First-principles data

potassium lanthanum titanium oxide KLaTi₂O₆ [Pmm2, orthorhombic]; DFT-PBEsol; E_form: -3.19 eV per atom
rubidium manganese tungsten oxide Rb₂MnW₃O₁₂ [R3̄m, rhombohedral]; DFT-r2SCAN; net magnetization: 0.17 Bohr magnetons per atom